Simulation summary

Mn-Fe-Co compound Mn₂Fe₃Co (P3m1), Co-site Ni, 1 out of 6 | r2SCAN (remark: doubtful: the cells may be in different spin or electronic states, so their differences needn't come from the stated change) | average DOS within approximately ±0.4 eV of the Fermi level: 0.765 states/eV per atom | spin polarisation of the electronic states near the Fermi level: 60.32 % | net spin magnetic moment per cell: 67.53 μB | maximum local spin moment: 2.870 μB
SrCa₂Zn₂Si₂ (strontium calcium zinc silicide) (R3̄m), (112̄0) face, film thickness 4.2 Å | HSE12s | WF: 2.83 eV
Zr₂C (zirconium carbide) (P3̄m1) | r2SCAN | unit-cell parameter a: 3.331 angstrom | cell length c: 5.453 angstrom | mass density: 6.161 g/cm3 | ⟨dNN⟩: 2.303 angstrom | mean nearest-neighbour (NN) distance of zirconium for a coordination number of 3: 2.303 angstrom
ThCrS3 (Pnma), (001) surface, 5.8 Å film | rVV10+SOC (remark: not the ground state; doubtful: it includes the strain energy of another functional's geometry) | γ_surf: 0.73 J/m²
ordered ZrS₁.₇₅Se₀.₂₅ (Cm), two-dimensional crystal, 3-layer | rVV10 | directional harmonic mean hole mass ⟨1/mh*⟩⁻¹: 0.270 mₑ
NaAsS₂ (C2/c), (001) face, film thickness 11.0 Å | rSCAN | ionization energy: 5.36 eV
AuCu3 (Pmmm), Li substituting for Au, 1 in 8 | BEEF-vdW | average DOS within approximately ±0.4 eV of the Fermi level: 0.284 states/eV per atom
In₅PAs₃Sb (Imm2) | r2SCAN (remark: doubtful: the gap is so narrow that the bands may be crossed or inverted) | calculated Eg^dir: 0.043 eV
Ir-Rh compound Ir₃Rh (Pm3̄m), (111) face, film thickness 13.2 Å | r2SCAN+SOC (remark: doubtful: it includes the strain energy of another functional's geometry) | γ_surf: 2.44 J/m²
CaPtAs (calcium platinum arsenide) (Pmc2₁), (110) face, film thickness 7.8 Å | r2SCAN+rVV10+SOC (remark: doubtful: it includes the strain energy of another functional's geometry) | γ_surf: 1.36 J/m²
Zr₄C₃O (Cmmm), neutral H interstitial, calculated in a cell of 32 atoms | LDA | average DOS within approximately ±0.4 eV of the Fermi level: 0.259 states/eV per atom
ScGe₂ (scandium germanide) (P2₁/m) | optPBE-vdW | volume: 18.9 Å³ per atom
Ga3N2P (P3m1), In substituting for Ga (next to 1 N), 1 in 12 | MACE-MPA-0 (machine-learned potential) | substitutional energy: 1.02 eV
Ba₅O₄ (barium oxide) (I4/m), (100) face, film thickness 8.7 Å | PBEsol | γ_surf: 0.37 J/m²
Ta₂MoVS₈ (tantalum molybdenum vanadium sulfide) (Pmm2) | PBEsol+DMFT | highest long-lived on-site d-electron moment in the paramagnetic (PM) phase: 0.906 μB | max. instantaneous d moment: 1.961 μB
HfNbCSn, (10-10) film, about 8 Å thick, with Al for the outermost Sn | HSE06 | calculated E_gap: 0.00 eV
Hf₂WSi₂ (hafnium tungsten silicide) (P4/mbm) | PET-OMat-S (machine-learned potential) | ΔHf: -0.71 eV per atom
In₃Al₂PAs₄ (Imm2), (100) face, film thickness 4.1 Å | HSE06 | E_vac − E_CBM: 3.39 eV
Sr₃TaN₃ (strontium tantalum nitride) (Cmcm) | PBEsol | ΔHf: -1.01 eV per atom
Tl2MnSiSe4 (I-42m), (100) surface, 11.9 Å film | PBEsol (remark: not the ground state; doubtful: the gap is so narrow that the bands may be crossed or inverted) | calculated E_gap: 0.11 eV
Na (Im-3m) | r2SCAN+D3(BJ) | average DOS within approximately ±0.2 eV of the Fermi level: 0.442 states/eV per atom | avg. Fermi velocity vF: 11.20 10⁵ m/s
AuBiTe (gold bismuth telluride), (001)-cut slab, thickness t ≈ 10 Å (ordered-cell indices), As substitution at the outermost Bi sites | PBEsol | ⟨dNN⟩: 2.710 angstrom | thickness excluding van der Waals radii: 8.372 angstrom | distance from a substituted site to the nearest host atom in the film: 2.573 angstrom
Ga4Al4N7P (Pm), Pb substituting for Al (site 1 of 4), 1 in 8 | LDA | calculated electronic gap between occupied and empty levels: 0.000 eV
Y-Zr-Ru compound YZr₄Ru₅ (P4/mmm) | rev-vdW-DF2 | average DOS within approximately ±0.4 eV of the Fermi level: 0.340 states/eV per atom